DFT results

We ran DFT (r2SCAN) on the cobalt gallium oxide CoGaO3 (Cmcm, no. 63) and found that its largest local magnetic moment (spin contribution) is 2.700 μB. When NiCdGa4Bi4 (C222) (at 4.5 GPa) is calculated with DFT-PBEsol, the cell volume per atom is 22.3 Å^3/atom. We ran PET-OMAD-S (machine-learned potential) on selenium (Se) (Pm-3m, no. 221) and found that its Voigt–Reuss–Hill shear modulus is 13.45 GPa, its Hill-averaged Young's modulus is 38.10 GPa, its elastic constant C11 is 107.0 GPa, its elastic constant C12 is 60.69 GPa and its elastic constant C44 is 9.20 GPa. In the lab, Se (amorphous) shows a shear modulus of 3.69 GPa (derived from measured elastic constants) and a Young's modulus of 10 GPa. When Cd2STe (P3m1, no. 156) (biaxial ε∥ = +2%, (0001) plane) is calculated with DFT-PBEsol, the total energy per atom referenced to zero strain is 5.484 meV/atom and the half-trace of the in-plane stress tensor (compression negative) is 1.488 GPa.